Computed values

Ru2IrNiSi8 [R3m] was studied in SevenNet-l3i5 (machine-learned potential), where its volume equals 15 Å³/atom.

Within PBE, Ge3N4 [I-43d] is found to have a volume of 12 Å³/atom.